Simulation summary

We ran DFT-HSE06 on the ordered Cd0.25Zn0.75S (010) surface (Cm, monoclinic) (film thickness 5.8 Å) and found that its E_vac − E_VBM is 6.8 eV. We ran DFT-r2SCAN on the Rb2SiF6 (110) surface (Fm-3m, cubic) (film thickness 11.9 Å) and found that its CBM depth below vacuum is 0.8 eV. When a neutral Mn vacancy defect (site 1 of 2) in Rb2Mn3Se4 (Ibam, orthorhombic) (36 atoms per supercell) is calculated with DFT-HSE06 (remark: not the ground state), the theoretical largest E_g near the Fermi energy is 2.051 eV, the theoretical occupied-unoccupied gap is 0.090 eV, the net magnetic moment of the simulation cell (spin only) is 53 μB and the maximum site-projected spin moment is 4.549 μB. When Sr-site Rb in SrCu2O2 (I41/amd, tetragonal) (substitution level 1/6) is calculated with LDA+U, the net magnetic moment of the simulation cell (spin only) is 1 μB and the maximum site-projected spin moment is 0.136 μB.